Computed values

We ran PBE+D3(BJ) on 2H-WSe2 [P63/mmc] (+1.5% biaxial strain in the (0001) plane) and found that its energy relative to the unstrained cell is 6.122 meV/atom and its mean in-plane stress, positive in tension is 3.292 GPa.
When Ni2PAs [C2/m] (+1.6% biaxial strain in the (100) plane) is calculated with SevenNet-l3i5 (machine-learned potential), the energy relative to the unstrained cell is 4.553 meV/atom and the mean in-plane stress, positive in tension is 3.377 GPa.
When Zr2NbN3 [P-3m1] (under biaxial strain of +3.6% in the (11-20) plane) is calculated with PET-OMAD-S (machine-learned potential), the energy relative to the unstrained cell is 38.73 meV/atom and the mean in-plane stress, positive in tension is 14.40 GPa.
We ran rigid-ion Morse (force field) on Ba2SrTi3O9 [Cmmm] (under biaxial strain of +1% in the (001) plane) and found that its energy relative to the unstrained cell is 1.669 meV/atom and its mean in-plane stress, positive in tension is 2.109 GPa.
We ran SevenNet-0 (machine-learned potential) on olivine lithium cobalt(II) phosphate (+1.5% uniaxial strain parallel to [010]) and found that its energy relative to the unstrained cell is 0.694 meV/atom and its uniaxial stress, positive in tension is 1.429 GPa.
When MnCoNi6 [P4/mmm] (under biaxial strain of +4.5% in the (001) plane) is calculated with MEAM (force field), the energy relative to the unstrained cell is 27.75 meV/atom and the mean in-plane stress, positive in tension is 8.464 GPa.
When Ga3P2Sb [I-4m2] (-4.5% (110) biaxial strain, out-of-plane dimension fixed) is calculated with DFT-PBEsol, the energy relative to the unstrained cell is 52.55 meV/atom and the mean in-plane stress, positive in tension is -8.998 GPa.
We ran SevenNet-l3i5 (machine-learned potential) on Cr5P4I4 [P3m1] (+3% (0001) biaxial strain, out-of-plane dimension fixed) and found that its energy relative to the unstrained cell is 14.17 meV/atom and its mean in-plane stress, positive in tension is 3.022 GPa.
When BiSbTe3 [R3m] (ε = -4.5% along [11-20], all other strain components zero) is calculated with SevenNet-0+D3(BJ) (machine-learned potential), the energy relative to the unstrained cell is 13.90 meV/atom and the uniaxial stress, positive in tension is -3.200 GPa.
When ZnCd5Te6 [P31m] (+2% (0001) biaxial strain, out-of-plane dimension fixed) is calculated with WC, the energy relative to the unstrained cell is 8.250 meV/atom and the mean in-plane stress, positive in tension is 1.927 GPa.
We ran PBE+D4 on InGa3AlSb5 [Imm2] (under biaxial strain of +1.2% in the (001) plane) (remark: doubtful) and found that its energy relative to the unstrained cell is 1.857 meV/atom.
When ZrMoCS [P-6m2] (+1% (0001) biaxial strain, out-of-plane dimension fixed) is calculated with PET-MAD-S 1.6 (machine-learned potential), the energy relative to the unstrained cell is 3.249 meV/atom and the mean in-plane stress, positive in tension is 3.619 GPa.
We ran DFT-PBEsol on YLuO3 [P3m1] (ε = +2.4% along [0001], all other strain components zero) (remark: doubtful) and found that its energy relative to the unstrained cell is 3.965 meV/atom.
When tungsten mononitride (WN) [P6_3/mmc] (under biaxial strain of -4.5% in the (0001) plane) is calculated with PET-OMat-S (machine-learned potential), the energy relative to the unstrained cell is 114.4 meV/atom and the mean in-plane stress, positive in tension is -42.91 GPa.
When CuSnO2 [P4mm] (+1.5% biaxial strain in the (001) plane) is calculated with rev-vdW-DF2, the energy relative to the unstrained cell is 4.463 meV/atom and the mean in-plane stress, positive in tension is 2.960 GPa.
When ferroelectric sodium nitrite (-1% uniaxial strain parallel to [010]) is calculated with DFT-PBE, the energy relative to the unstrained cell is 0.292 meV/atom and the uniaxial stress, positive in tension is -0.523 GPa.